First-principles data

## a-InGaZnO₄ (cooling rate 270 K/ps), O atom (bonded to 1 In, 1 Ga and 2 Zn; 3.72 Å from the defect) at interstitial H (charge +1; as a hydroxyl; nearest metals Zn at 2.4 Å, Zn at 2.5 Å, Zn at 2.6 Å, Ga at 2.6 Å and In at 2.6 Å)
r²SCAN results
remark: not checked against measurements; a learned potential made the glass; without the cell's charged background, about 0.2 eV higher per unit of positive charge; with the core hole its sign may differ
initial-state contribution to the O 1s binding energy shift from the average over O atoms in the defect-free film: 0.47 eV
O 1s binding energy shift in the initial-state approximation, relative to the same atom without the defect: -0.10 eV

## a-In–Ga–Zn–O with cation ratio In:Ga:Zn = 2:1:1, O atom (neighbours Zn at 1.96 Å (which has 4 O), Zn at 1.98 Å (4 O), In at 2.25 Å (5 O), In at 2.29 Å (6 O); 2.46 Å from the defect) at interstitial H (charge -1; as H on metal; nearest metals Zn at 1.6 Å, In at 2.1 Å, Ga at 2.7 Å, Zn at 2.8 Å and In at 3.2 Å)
r²SCAN results
remark: not checked against measurements; a learned potential made the glass; usually not the lowest form at this charge; without the cell's charged background, about 0.2 eV higher per unit of positive charge; with the core hole its sign may differ
initial-state contribution to the O 1s binding energy shift from the average over O atoms in the defect-free film: -0.18 eV
O 1s binding energy shift in the initial-state approximation, relative to the same atom without the defect: -0.35 eV

## amorphous In-Ga-Zn oxide (In:Ga:Zn = 1:3:2), O atom (bonded to 1 In, 1 Ga and 1 Zn; 3.56 Å from the defect) at an O vacancy holding one H (charge +1; as H on metal; the missing O was bonded to 2 Ga and 1 Zn; nearest metals Ga at 2.0 Å, Ga at 2.0 Å, Zn at 2.9 Å, Ga at 3.2 Å and Ga at 3.3 Å)
r²SCAN results
remark: not checked against measurements; a learned potential made the glass; without the cell's charged background, about 0.2 eV higher per unit of positive charge; with the core hole its sign may differ
initial-state contribution to the O 1s binding energy shift from the average over O atoms in the defect-free film: -0.75 eV
O 1s binding energy shift in the initial-state approximation, relative to the same atom without the defect: 0.07 eV

## a-In–Ga–Zn–O with cation ratio In:Ga:Zn = 1:1:2, O atom (bonded to 1 In and 2 Ga; 2.79 Å from the defect) at an O vacancy (charge 0; the missing O was bonded to 1 In, 1 Ga and 2 Zn; nearest metals Ga at 1.7 Å, Zn at 1.7 Å, In at 1.8 Å, Zn at 2.3 Å and In at 3.4 Å)
r²SCAN results
remark: not checked against measurements; a learned potential made the glass; with the core hole its sign may differ
initial-state contribution to the O 1s binding energy shift from the average over O atoms in the defect-free film: 0.41 eV
O 1s binding energy shift in the initial-state approximation, relative to the same atom without the defect: 0.07 eV

## Ga₂O₃ (amorphous), O atom (bonded to 3 Ga; 3.32 Å from the defect) at an O vacancy (charge +2; the missing O was bonded to 3 Ga; nearest metals Ga at 1.9 Å, Ga at 2.1 Å, Ga at 2.3 Å, Ga at 3.0 Å and Ga at 3.1 Å)
r²SCAN results
remark: not checked against measurements; a learned potential made the glass; includes a lasting rearrangement of the glass; without the cell's charged background, about 0.2 eV higher per unit of positive charge; with the core hole its sign may differ
initial-state contribution to the O 1s binding energy shift from the average over O atoms in the defect-free film: 0.28 eV
O 1s binding energy shift in the initial-state approximation, relative to the same atom without the defect: 0.19 eV

## a-In–Ga–Zn–O with cation ratio In:Ga:Zn = 1:3:6, O atom (bonded to 1 In, 1 Ga and 1 Zn; to 1 In and 2 Zn without the defect; 1.80 Å from the defect) at an O vacancy (charge +2; the missing O was bonded to 2 Ga and 1 Zn; nearest metals Ga at 1.8 Å, Zn at 2.0 Å, Ga at 2.7 Å, Zn at 3.0 Å and Zn at 3.5 Å)
r²SCAN results
remark: not checked against measurements; a learned potential made the glass; includes a lasting rearrangement of the glass; without the cell's charged background, about 0.2 eV higher per unit of positive charge; with the core hole its sign may differ
initial-state contribution to the O 1s binding energy shift from the average over O atoms in the defect-free film: -0.10 eV
O 1s binding energy shift in the initial-state approximation, relative to the same atom without the defect: 0.34 eV

## amorphous In-Ga-Zn oxide (In:Ga:Zn = 5:1:3), O atom (bonded to 1 In, 1 Ga and 1 Zn; 2.67 Å from the defect) at interstitial H (charge +1; as a hydroxyl; nearest metals Zn at 2.2 Å, Ga at 2.4 Å, In at 2.5 Å, In at 2.8 Å and In at 2.9 Å)
r²SCAN results
remark: not checked against measurements; a learned potential made the glass; without the cell's charged background, about 0.2 eV higher per unit of positive charge; with the core hole its sign may differ
initial-state contribution to the O 1s binding energy shift from the average over O atoms in the defect-free film: 0.02 eV
O 1s binding energy shift in the initial-state approximation, relative to the same atom without the defect: 0.14 eV

## a-In–Ga–Zn–O with cation ratio In:Ga:Zn = 3:1:2, O atom (bonded to 3 In; 2.88 Å from the defect) at an O vacancy (charge 0; the missing O was bonded to 2 In, 1 Ga and 1 Zn; nearest metals Ga at 1.5 Å, In at 1.9 Å, Zn at 2.0 Å, In at 2.6 Å and Ga at 3.0 Å)
r²SCAN results
remark: not checked against measurements; a learned potential made the glass; with the core hole its sign may differ
initial-state contribution to the O 1s binding energy shift from the average over O atoms in the defect-free film: -0.24 eV
O 1s binding energy shift in the initial-state approximation, relative to the same atom without the defect: 0.11 eV